With WC, we obtain for BaPtTe (P63/mmc) (remark: doubtful: it includes the strain energy of another functional's geometry) an E_form of -1.1 eV per atom. With r²SCAN, we obtain for the (100) face of C2HfTa (P4/nmm) (slab thickness = 8.0 Å) a computed band gap Eg of 0.0 eV. With HSEsol, we obtain for the (001) face of C2OTi6 (P4_2/mnm) (slab thickness = 4.6 Å) (remark: doubtful: it includes the strain energy of another functional's geometry) a surface formation energy of 3.5 J/m2. Calculations on the (010) surface of MgCdSSe (Cm) (4.2 Å film) with HSE06 yield an EA of 3.2 eV. With HSE06, we obtain for ilmenite-type LiNbO3 (R-3) a computed widest band gap in the vicinity of the Fermi level of 5.488 eV and a computed ε(lowest unoccupied) − ε(highest occupied) of 5.488 eV. Experiment gives LiNbO3 (R3c) an optical gap of 3.72 eV (single crystal, undoped). With r2SCAN+SOC, we obtain for the (10-10) face of AuInPd2Sn2 (P-3m1) (slab thickness = 11.9 Å) an electronic DOS in a window of about ±0.2 eV centered on the Fermi energy of 0.381 states/eV per atom. Calculations on the (001) face of Co4FeNi7 (P-1) (slab thickness = 12.0 Å) with HSE03 (remark: doubtful: it includes the strain energy of another functional's geometry) yield a surface formation energy of 1.6 J/m2. With MACE-MPA-0 (machine-learned potential), we obtain for the (110) face of MnTiW2 (F-43m) (slab thickness = 6.5 Å) a surface formation energy of 2.7 J/m2.